Calculated properties

r²SCAN gives the neutral V(Pb) defect in a sheet of BaPbI (supercell of 24 atoms) a thickness between the outermost atoms of 9.103 Å, an average outward displacement of the defect's nearest neighbors of -0.494 Å and a maximum change in position of a host atom of 0.548 Å.
r²SCAN predicts that the neutral V(Hf) defect in a sheet of ordered Hf0.5Zr0.5S2 (supercell of 24 atoms) has a thickness between the outermost atoms of 3.794 Å, an average outward displacement of the defect's nearest neighbors of -0.286 Å and a maximum change in position of a host atom of 0.763 Å.